Computed values

| Compound | Space group | System | Theory | Remark | Result |
|---|---|---|---|---|---|
| TiFe2B4 | Immm, No. 71 | - | r2SCAN | doubtful: it includes the strain energy of another functional's geometry | formation energy -0.56 eV per atom |
| ScPtAuCu | Pmmm | - | optB88-vdW | doubtful: it includes the strain energy of another functional's geometry | formation energy -0.62 eV per atom |
| Ca3Ag2Sn | P4/mmm | on the lattice of Ca3Ag2Ga | rMS-RPBEl | - | density of states within about 0.2 eV of the Fermi level 0.510 states/eV per atom |
| CrAl | Fd-3m, No. 227 | +3% biaxial (110) strain at constant perpendicular cell length | PBEsol+DMFT | - | largest lasting moment of a d shell in the paramagnet 0.222 μB; largest instantaneous moment of a d shell 2.049 μB; mass enhancement of the quasiparticles 1.353 |
| KTlZn2Bi2 | P-3m1 | - | SevenNet-l3i5 (machine-learned potential) | - | formation energy -0.15 eV per atom |
| YIrIn | C2/m | - | PBEsol | - | elastic Debye temperature 211.6 K |
| ScCoBC | Pmc21, No. 26 | - | BEEF-vdW | - | density of states within about 0.4 eV of the Fermi level 0.607 states/eV per atom |
| NbCr3Al2C2 | P3m1, No. 156 | - | PBEsol+DMFT | - | theoretical band gap 0.00 eV |